First-principles data

crystal & symmetry & case & theory & remark & result \\
\hline
orthorhombic AuSn₄Sb₅ & Fmmm & - & HSE03 & - & average DOS within approximately ±0.4 eV of the Fermi level 0.478 states/eV per atom \\
double perovskite Ba₂CoReO₆ & - & - & vdW-DF2 & not the ground state & largest local magnetic moment (spin contribution) 2.185 μB \\
D019 WCo₃ & - & vanadium dopant on a cobalt site, substitution level 1/18 & HSE06 & doubtful & M_tot per cell 16.91 μB \\
hexagonal WRu₅ & P6̄2m & (101̄0) face, 4.1 Å thick layer & PBEsol & - & surface energy 3.49 J m-2 \\
tetragonal V₁₂Zn₃HgN₂ & I4mm & - & SevenNet-0 (machine-learned potential) & - & highest Γ-point phonon frequency of the simulation cell 559.0 cm^-1; mixing energy relative to V₆Zn₂N and V₆Hg₂N in the P4/mmm structure -13.01 meV atom⁻¹ \\
GaAlS3 & Pnma & neutral Al-on-Ga antisite, 40-atom cell & evGW0@r²SCAN & - & calculated largest eigenvalue gap in the neighborhood of the Fermi level 4.463 eV; calculated energy of the lowest unoccupied state relative to the highest occupied state 4.463 eV \\
monoclinic Sc₆As₂Se₃S & C2 & - & BEEF-vdW & - & average DOS within approximately ±0.4 eV of the Fermi level 0.506 states/eV per atom; mixing energy relative to Sc₃AsSe₂ and Sc₃AsS₂ in the Immm structure 1.123 meV atom⁻¹ \\
MgY3Ag4 & P4/mmm & Cu substituting for Ag, 1 in 16 & PBEsol & - & ΔE_sub 0.34 eV \\
orthorhombic RaPdO₂ & Cmcm & - & HLE17 & - & calculated largest eigenvalue gap in the neighborhood of the Fermi level 1.403 eV; calculated energy of the lowest unoccupied state relative to the highest occupied state 1.403 eV \\
monoclinic NiPd₃Au₃In₂ & Cm & - & PBEsol & - & bulk elastic modulus 165 GPa \\
Zr2Ga & P63/mmc & (10-10) surface, 16.7 Å film & r²SCAN & - & surface energy 2.03 J m-2 \\
monoclinic Pb₄Cd₂S₃Se₃ & C2/m & (010) face, 12.4 Å thick layer & r²SCAN & - & ionization potential 4.78 eV \\
orthorhombic Ba₄GeP & Fddd & neutral phosphorus vacancy, vs. pure elements, 24 atoms/cell & SevenNet-l3i5 (machine-learned potential) & - & ΔE_f 2.41 eV \\
orthorhombic Ti₂Cr₂GaS₈ & Imm2 & phosphorus dopant on a sulfur site (next to 2 Cr, 1 Ga and 1 Ti), substitution level 1/16 & r²SCAN & - & a-axis lattice constant 7.019 Å; unit cell dimension b 7.085 Å; cell parameter along the c axis 9.882 Å; average bond length at the dopant site (4 nearest neighbors) 2.420 Å; lattice volume change on a per-atom basis 0.137 % \\
monoclinic BaAg₂SnS₂Se₂ & C2 & (100) face, 12.3 Å thick layer & PBEsol & - & EA 4.14 eV \\
hexagonal Ca₅P₃H & P6₃/mcm & neutral hydrogen vacancy, vs. pure elements, 36 atoms/cell & PBEsol & - & ΔE_f 1.26 eV \\
orthorhombic ScTa₂Ru & Immm & - & LDA & - & average DOS within approximately ±0.2 eV of the Fermi level 0.762 states/eV per atom; average Fermi velocity 3.882 10⁵ m/s \\
tetragonal CuIn₂AsTe₂ & I4̄m2 & neutral tellurium-on-arsenic antisite defect, 30-atom simulation cell & HSE06 & - & calculated largest eigenvalue gap in the neighborhood of the Fermi level 0.563 eV; calculated energy of the lowest unoccupied state relative to the highest occupied state 0.000 eV \\
monoclinic MgV₂P₂O₁₀ & C2/m & neutral phosphorus interstitial, 30-atom simulation cell & r²SCAN & - & M_tot per cell 7 μB; largest local magnetic moment (spin contribution) 1.962 μB \\
tetragonal Y₂PdGe₂ & P4/mbm & neutral palladium-on-germanium antisite defect, vs. pure elements, 30 atoms/cell & r²SCAN & - & ΔE_f 0.44 eV \\
tetragonal Y₂Co₄Si₃P & P4mm & - & LDA & doubtful: the average over energy may be far from the value at the Fermi level itself, and can even change the other way & spin polarization around the Fermi energy 3.98 % \\
CdMg5O6 & Cm & - & PBEsol & - & cell volume per atom 12.6 Å3/atom \\
tetragonal In₂AlAs₂Sb & I4̄m2 & (100) face, 8.6 Å thick layer & SCAN+rVV10 & doubtful: it includes the strain energy of another functional's geometry & surface energy 0.64 J m-2 \\
tetragonal La₂RhPt₃Si₄ & P4̄m2 & - & TPSS & doubtful: the average over energy may be far from the value at the Fermi level itself, and can even change the other way & average DOS within approximately ±0.4 eV of the Fermi level 0.523 states/eV per atom \\
cubic TiVFeCo & F4̄3m & - & PBEsol+DMFT & - & long-time d-shell moment in the paramagnet (maximum over sites) 0.710 μB; maximum instantaneous local moment of a d shell 1.964 μB \\
monoclinic CaLa₂Ni₄Ga₂ & C2/m & (010) face, 6.2 Å thick layer & HSE06 & - & calculated band-gap energy 0.00 eV \\
cubic Co₂ZnSi & Fm3̄m & (110) face, 7.9 Å thick layer & vdW-DF3-opt2 & doubtful: it includes the strain energy of another functional's geometry & surface energy 1.89 J m-2 \\
HfPd₂Cu & - & film with its surfaces parallel to the (100) planes, thickness ≈ 8 Å, indexed as {110} in the underlying tetragonal cell & vdW-DF-cx & - & average DOS within approximately ±0.2 eV of the Fermi level 0.856 states/eV per atom \\
ScAlTa2O8 & P2/m & Zn substituting for Al, 1 in 4 & r²SCAN+D3(BJ)-ATM & doubtful & M_tot per cell 0.319 μB; largest local magnetic moment (spin contribution) 0.019 μB \\
MgCd2Sn2Se5 & R3m & - & PBEsol & - & lowest optical phonon frequency at Γ (imaginary shown as negative) 41.75 cm^-1 \\
KRbLiHgF6 & F-43m & - & LDA & doubtful: it includes the strain energy of another functional's geometry & mixing energy relative to Rb₂LiHgF₆ and K₂LiHgF₆ in the Fm3̄m structure 1.308 meV atom⁻¹ \\
orthorhombic Cd₃S₂Te & Imm2 & (100) face, 4.3 Å thick layer & HSE06 & - & calculated smallest direct gap 2.986 eV \\